Computed values

With PBEsol, we obtain for Ba$_{2}$Zn$_{2}$SiPb (space group P$\bar{6}$m2) an elastic constant C33 of 58.03 GPa, an elastic constant C44 of 26.61 GPa, a Poisson's ratio (Hill average) of 0.242, a longitudinal speed of sound in a polycrystal of 3.539 km/s, a transverse speed of sound in a polycrystal of 2.065 km/s and an elastic Debye temperature of 222.2 K. Calculations on AuSbAs$_{2}$ (space group I$\bar{4}$2d) with PBEsol yield an elastic constant C33 of 81.60 GPa, an elastic constant C44 of 22.05 GPa, a Poisson's ratio (Hill average) of 0.384, a longitudinal speed of sound in a polycrystal of 3.487 km/s, a transverse speed of sound in a polycrystal of 1.513 km/s and an elastic Debye temperature of 170.2 K. Calculations on Nb$_{7}$Pt (space group I4/mmm) with PBEsol yield an elastic constant C33 of 309.2 GPa, an elastic constant C44 of 66.75 GPa, a Poisson's ratio (Hill average) of 0.345, a longitudinal speed of sound in a polycrystal of 5.367 km/s, a transverse speed of sound in a polycrystal of 2.613 km/s and an elastic Debye temperature of 339.2 K. With r²SCAN, we obtain for MoB4 (space group P63/mmc) an elastic constant C33 of 938.2 GPa, an elastic constant C44 of 193.4 GPa, a Poisson's ratio (Hill average) of 0.190, a longitudinal speed of sound in a polycrystal of 10.25 km/s, a transverse speed of sound in a polycrystal of 6.341 km/s and an elastic Debye temperature of 1031 K. Calculations on K2Cd2F4BrCl (space group I4mm) with PBEsol yield an elastic constant C33 of 27.81 GPa, an elastic constant C44 of 6.81 GPa, a Poisson's ratio (Hill average) of 0.362, a longitudinal speed of sound in a polycrystal of 3.406 km/s, a transverse speed of sound in a polycrystal of 1.585 km/s and an elastic Debye temperature of 190.1 K. Calculations on Y4AgAl3 (space group I4/mmm) with PBEsol yield an elastic constant C33 of 87.75 GPa, an elastic constant C44 of 60.80 GPa, a Poisson's ratio (Hill average) of 0.289, a longitudinal speed of sound in a polycrystal of 4.849 km/s, a transverse speed of sound in a polycrystal of 2.639 km/s and an elastic Debye temperature of 308.3 K. Calculations on Li$_{2}$IBr (space group I$\bar{4}$2d) with vdW-DF-cx yield an elastic constant C33 of 20.93 GPa, an elastic constant C44 of 7.01 GPa, a highest zone-centre vibration of the computed cell of 378.2 cm⁻¹, a Poisson's ratio (Hill average) of 0.375, a longitudinal speed of sound in a polycrystal of 2.737 km/s and a transverse speed of sound in a polycrystal of 1.224 km/s. With PBEsol, we obtain for Cd3Pt4Hg (space group I4/mmm) an elastic constant C33 of 215.6 GPa, an elastic constant C44 of 67.79 GPa, a Poisson's ratio (Hill average) of 0.361, a longitudinal speed of sound in a polycrystal of 3.843 km/s, a transverse speed of sound in a polycrystal of 1.790 km/s and an elastic Debye temperature of 234.5 K. With HSE06, we obtain for Rh5Cd (space group P4/mmm) an elastic constant C33 of 338.2 GPa, an elastic constant C44 of 119.0 GPa, a Poisson's ratio (Hill average) of 0.289, a longitudinal speed of sound in a polycrystal of 5.585 km/s, a transverse speed of sound in a polycrystal of 3.042 km/s and an elastic Debye temperature of 415.3 K. With HSE06, we obtain for LaRh$_{3}$Al$_{2}$ (space group P6/mmm) an elastic constant C33 of 260.9 GPa, an elastic constant C44 of 71.41 GPa, a Poisson's ratio (Hill average) of 0.275, a longitudinal speed of sound in a polycrystal of 5.609 km/s, a transverse speed of sound in a polycrystal of 3.123 km/s and an elastic Debye temperature of 400.8 K. With HSE06, we obtain for HgRh$_{2}$NiC (space group P4/mmm) an elastic constant C33 of 310.5 GPa, an elastic constant C44 of 78.14 GPa, a Poisson's ratio (Hill average) of 0.329, a longitudinal speed of sound in a polycrystal of 5.285 km/s, a transverse speed of sound in a polycrystal of 2.669 km/s and an elastic Debye temperature of 380.9 K. Calculations on Mg$_{2}$LaAs$_{2}$ (space group P$\bar{3}$m1) with PBEsol yield an elastic constant C33 of 105.9 GPa, an elastic constant C44 of 51.27 GPa, a Poisson's ratio (Hill average) of 0.255, a longitudinal speed of sound in a polycrystal of 4.987 km/s, a transverse speed of sound in a polycrystal of 2.860 km/s and an elastic Debye temperature of 329.8 K.